Computed values

Sb(C2O4)(OH)4⁻ (aq) (octahedral, singlet, ligand bound by 2 carboxyl O; ligand, in any protonation state: oxalate) was studied in ωB97M-V/SMD//B3LYP-D4 with no outer waters, where its Wiberg bond index between Sb and the carboxyl O of the ligand equals 0.40, its lowest Sb–OH Wiberg bond index equals 0.62 and its greatest Wiberg bond index from Sb to a hydroxido ligand equals 0.63.